First-principles data

optB88-vdW//rev-vdW-DF2 gives the surface reaction Al(CH3)3Cl(ads) + NiCl(ads) → Al(CH3)2Cl(ads) + Ni(CH3)Cl(ads) on Al-terminated NiAl(100) (remark: this method puts whole depositions too far uphill; a bond is so stretched that an adsorbate may be little more than its pieces) an energy of reaction with all species adsorbed separately of -0.64 eV.